{"compound": "MgCdSn2As4", "space_group": "I-4", "system": "Au substituting for Cd, 1 in 8", "method": "r2SCAN", "ΔE_sub [eV]": 1.35}
{"compound": "Hf3ZrS7Se", "space_group": "#156", "system": "substitutional phosphorus impurity at the sulfur site (site 1 of 7), on 1 of 28 sublattice sites", "method": "r2SCAN", "remark": "doubtful: it includes the strain energy of another functional's geometry", "ΔE_sub [eV]": 2.98}
{"compound": "Pt7Cu2", "space_group": "#162", "system": "substitutional silver impurity at the copper site, on 1 of 6 sublattice sites", "method": "MACE-MPA-0 (machine-learned potential)", "ΔE_sub [eV]": 0.57}
{"compound": "YAl3C3", "space_group": "P63/mmc", "system": "Zn substituting for Al (3-fold site), 1 in 24", "method": "SG4", "ΔE_sub [eV]": 2.25}
{"compound": "CdSe", "space_group": "Fm-3m", "system": "Sn substituting for Se, 1 in 16", "method": "HSE06", "remark": "doubtful: it includes the strain energy of another functional's geometry", "ΔE_sub [eV]": 3.51}
{"compound": "Ti5NiSb3", "space_group": "#193", "system": "substitutional hafnium impurity at the titanium site (8-fold site), on 1 of 20 sublattice sites", "method": "PBEsol", "ΔE_sub [eV]": 0.31}
{"compound": "HfZrTaSe6", "space_group": "#156", "system": "substitutional bismuth impurity at the tantalum site, on 1 of 4 sublattice sites", "method": "rev-vdW-DF2", "remark": "doubtful: it includes the strain energy of another functional's geometry", "ΔE_sub [eV]": 1.60}
{"compound": "RuPdGaAl", "space_group": "F-43m", "system": "Zn substituting for Ga, 1 in 8", "method": "OFR2", "remark": "doubtful: it includes the strain energy of another functional's geometry", "ΔE_sub [eV]": -0.04}
{"compound": "Ga5Al3As7Sb", "space_group": "#6", "system": "substitutional beryllium impurity at the aluminum site (site 1 of 3), on 1 of 6 sublattice sites", "method": "r2SCAN+SOC", "remark": "doubtful: it includes the strain energy of another functional's geometry", "ΔE_sub [eV]": 1.10}
{"compound": "Ti2Mo3Si4", "space_group": "#14", "system": "substitutional arsenic impurity at the silicon site (next to 4 Mo, 1 Si and 4 Ti), on 1 of 16 sublattice sites", "method": "PET-OMAD-S (machine-learned potential)", "ΔE_sub [eV]": 0.51}
{"compound": "InAl3B2As6", "space_group": "#1", "system": "substitutional mercury impurity at the boron site (site 1 of 2), on 1 of 4 sublattice sites", "method": "HSE06", "remark": "doubtful: it includes the strain energy of another functional's geometry", "ΔE_sub [eV]": -0.64}
{"compound": "LiZn2AlO4", "space_group": "#121", "system": "substitutional lead impurity at the aluminum site, on 1 of 5 sublattice sites", "method": "rev-vdW-DF2", "remark": "doubtful: it includes the strain energy of another functional's geometry", "ΔE_sub [eV]": 6.56}
{"compound": "Mg3La3PdAu2", "space_group": "#157", "system": "substitutional yttrium impurity at the lanthanum site, on 1 of 9 sublattice sites", "method": "MACE-MPA-0 (machine-learned potential)", "ΔE_sub [eV]": -0.03}
{"compound": "In7GaP4As4", "space_group": "#25", "system": "substitutional selenium impurity at the arsenic site (next to 4 In), on 1 of 8 sublattice sites", "method": "PBEsol+D3", "remark": "doubtful: it includes the strain energy of another functional's geometry", "ΔE_sub [eV]": -0.23}
{"compound": "Zr2N2Se", "space_group": "#194", "system": "substitutional germanium impurity at the nitrogen site, on 1 of 16 sublattice sites", "method": "BLYP", "remark": "doubtful: it includes the strain energy of another functional's geometry", "ΔE_sub [eV]": 6.27}
{"compound": "Cd6S5Se", "space_group": "#10", "system": "substitutional bromine impurity at the selenium site, on 1 of 4 sublattice sites", "method": "HSE06", "ΔE_sub [eV]": -0.22}
{"compound": "ZnN4H8Cl2", "space_group": "C2/m", "system": "Se substituting for Cl, 1 in 6", "method": "HSE06", "ΔE_sub [eV]": 2.95}
{"compound": "nickel monoxide", "space_group": "#166", "system": "substitutional scandium impurity at the nickel site, on 1 of 14 sublattice sites", "method": "mBEEF", "remark": "doubtful: it includes the strain energy of another functional's geometry", "ΔE_sub [eV]": -4.13}
{"compound": "V4C2PS", "space_group": "#187", "system": "substitutional nitrogen impurity at the carbon site, on 1 of 8 sublattice sites", "method": "BEEF-vdW", "ΔE_sub [eV]": -0.58}
{"compound": "Sc3ZrGa12", "space_group": "#123", "system": "substitutional niobium impurity at the scandium site (site 2 of 2), on 1 of 6 sublattice sites", "method": "SevenNet-l3i5 (machine-learned potential)", "ΔE_sub [eV]": 1.10}
{"compound": "Ga3Al4P4As3", "space_group": "#160", "system": "substitutional antimony impurity at the phosphorus site (site 2 of 4), on 1 of 12 sublattice sites", "method": "HSE06", "remark": "doubtful: it includes the strain energy of another functional's geometry", "ΔE_sub [eV]": 0.90}
{"compound": "Be2SnSiAs4", "space_group": "#82", "system": "substitutional gallium impurity at the beryllium site (site 2 of 2), on 1 of 10 sublattice sites", "method": "HSE06", "remark": "doubtful: it includes the strain energy of another functional's geometry", "ΔE_sub [eV]": 1.01}
{"compound": "ZrPdAg", "space_group": "P4/nmm", "system": "W substituting for Zr, 1 in 8", "method": "SevenNet-l3i5 (machine-learned potential)", "ΔE_sub [eV]": 1.69}
{"compound": "ScHfPt4Al2", "space_group": "P-6m2", "system": "Zr substituting for Hf, 1 in 4", "method": "PBEsol", "ΔE_sub [eV]": 0.03}